Computed values

- a vacancy of Mo in free-standing monolayer 2H-MoS2: r²SCAN+rVV10 + spin-orbit coupling (remark: such values missed their lab check) charge-state transition level (0/+) referenced to the VBM -0.08 eV, charge-state transition level (0/+) under the CBM 1.81 eV, charge-state transition energy E(+1/0) on the absolute vacuum scale -6.21 eV, charge-state transition level (-/0) referenced to the VBM 0.95 eV, charge-state transition level (-/0) under the CBM 0.78 eV, charge-state transition energy E(0/-1) on the absolute vacuum scale -5.17 eV
- the first intermediate in the aqueous cleavage of the Si-O bond of SiF3-OAs(OH)2 (a cluster model of arsenic-doped oxide) by OH⁻, 3 further explicit waters, etchant at 1 mol/L, associative path; at this point: adduct: B3LYP-D4/C-PCM Si–O(leaving group) distance 1.666 Å
- aqueous deprotonation with ligand loss [Cu(C$_2$HO$_4$)(H$_2$O)$_5$]⁺ → [Cu(C$_2$O$_4$)(H$_2$O)$_4$] + H$_2$O + H⁺, ligand, in any protonation state: oxalate: r²SCAN-D4/SMD//B3LYP-D4 with 12 explicit outer waters (remark: the same calculation in ωB97M-V/SMD missed its lab check; the method's mean absolute error on like measurements is 2.6 log units) acid dissociation constant (pKa) at 25 °C -6.2
- free-standing (101) slab of polar orthorhombic (Pca21) HfO$_2$ with 8 cation layers, polar axis c, at +1.5% biaxial strain, with 1 × (OH⁻ added on the positive face and H⁺ added on the negative face) per 37 Å² cell: r²SCAN on r²SCAN+rVV10 geometries (remark: not checked against measurements) E$_{surf}$ (mean of both faces, relative to the equally strained crystal and free H2O at 0 K) 1.36 J/m², energy relative to the bulk monoclinic (P21/c) phase without strain and free H2O at 0 K 471.2 meV per cation, bulk energy change from the unstrained monoclinic (P21/c) phase to the parent crystal at the slab's strain 74.1 meV per cation, E$_{ads}$ per charge pair put on the faces of the bare film by taking up H$_2$O (negative if favourable) -3.072 eV
- cesium–hafnium neutral-atom pair in isolation, lowest electronic state found, relative to the separate atoms: scalar-relativistic Hartree-Fock (remark: not checked against measurements) two-body interaction energy at 0.4 Å separation 8458.1 eV, two-body interaction energy at 0.45 Å separation 5835.1 eV, two-body interaction energy at 0.5 Å separation 4161.3 eV, two-body interaction energy at 0.6 Å separation 2279.3 eV, two-body interaction energy at 0.7 Å separation 1309.9 eV, two-body interaction energy at 0.8 Å separation 782.4 eV
- dimolybdenum nitride (Mo$_2$N) [No. 141], free-standing wire, 0.8 nm across and running along [100],, 18 atoms per repeat, as Mo12N6: RPBE on rescaled r²SCAN geometries (remark: partly reconstructed from the ideal cut) electronic density of states at the Fermi energy, N(E$_F$) 0.521 states/(eV atom)
- otherwise bare Si(001)-2×1 with a single-atomic-layer Ge termination, reaction SiCl2* → SiCl* + Cl* (decomposition of an adsorbed fragment; the group's Cl moves to a surface Ge atom that is two bonds from its site) bridging the two atoms of one dimer (Ge and Ge), 2.36 nm² cell: rev-vdW-DF2//r²SCAN+rVV10 (remark: not checked against measurements) E$_{rxn}$ 0.28 eV
- N-doped amorphous Ga-Zn-O (one N_O, Ga:Zn = 1:5), at an O site originally bonded to Ga at 1.87 Å, Zn at 2.02 Å, Zn at 2.03 Å, Zn at 2.12 Å: DD-PBE0 (remark: a learned potential made the glass; not checked against measurements, and a related check on crystals missed; one site in one model) charge-state transition level (-/+) under the CBM 1.65 eV, charge-state transition level (-/+) referenced to the VBM 1.94 eV
- the reaction NH* + O* → OH* + N* on Mo(110): harmonic transition-state theory on RPBE//rev-vdW-DF2 log10 of the forward rate constant in s⁻¹ at 200 °C, per site at unit coverages -3.2, log10 of the forward rate constant in s⁻¹ at 300 °C, per site at unit coverages -0.4, log10 of the forward rate constant in s⁻¹ at 400 °C, per site at unit coverages 1.6, log10 of the reverse rate coefficient in s⁻¹ per surface site at 300 °C, for unit coverages of the reacting species 7.3
- bare, unpassivated (10$\bar{1}$0) AlN, surface N atom (bonded to H and 3 Al; level with the adsorbate-free surface's top heavy atom) beside reacted H2 (split into H (on N) and H (on Al)), coverage 1.08 per nm²: r²SCAN+rVV10 (remark: other products may be lower) N–H bond length 1.02 Å, smallest bond length d(N–Al) 1.85 Å, distance from N to its farthest bonded Al neighbor 1.93 Å
- gas-phase dissociative ionization e⁻ + InMeI2 → InI2 + CH3⁺ + 2 e⁻: r²SCAN-D4//ωB97X-D3(BJ) (remark: not checked against measurements) 0 K thermochemical limit for the reaction 12.38 eV
- ZnTe [F-43m], interstitial Al: HSE06 (remark: the guest may have taken a host atom's site; this charge state isn't settled) d$_{NN}$(Al–Te) at q = +2 2.63 Å, d$_{NN}$(Al–Zn) at q = +1 2.49 Å